First-principles data

* dicobalt hexacarbonyl tert-butylacetylene adsorbed on bare Ru(0001), coverage 0.63 per nm², intact: r2SCAN+rVV10 (remark: partly dissociated, with a bond stretched by over 18%) largest adsorption-induced change in C-H bond length 0.107 Å
* Ru(EtCp)2 adsorbed on bare β-Mo2N(001), coverage 0.69 per nm², intact: r2SCAN+rVV10 (remark: partly dissociated, with a bond stretched by over 18%; the surface is metastable, as it has a lower form) largest adsorption-induced change in C-H bond length 0.065 Å